Simulation summary

Calculations on the In (101)/As₂S₃ (010) contact with r²SCAN+rVV10 with HSE06 band edges (remark: this method failed a lab check: a barrier's change between two metals on one substrate) yield a Schottky barrier height for electrons of 0.81 eV and a Schottky barrier height for holes of 1.90 eV.